DFT results

At the RPBE level, bare TiN(111), ending in Ti (remark: the slab's magnetism may be an artefact) shows a work function Φ of 4.34 eV. According to r2SCAN+rVV10, an epitaxial Cu monolayer with the in-plane lattice constant of its Mo(110) substrate (remark: the added element's arrangement is assumed) has a work function Φ of 4.40 eV. According to GGA-PBEsol, the (111) surface of Cu in Fm-3m (unreconstructed) (remark: not checked against measurements) has a work function Φ of 4.92 eV. As measured, it has a work function of 4.94 eV (fcc, single crystal, (111) face, photoemission). At the rev-vdW-DF2 level, a (112)-oriented surface of ZrAl3 in #139 (outer planes as cut: AlZr/Al2/AlZr/Al2 at depths of 0.0/0.7/1.3/2.0 Å, axes: 4.0 × 4.0 × 17.3 Å) (remark: not checked against measurements) shows a work function Φ of 4.19 eV. Experiment gives ZrAl3 (phase not stated) a work function of 3.31 eV (1400 K, approximate).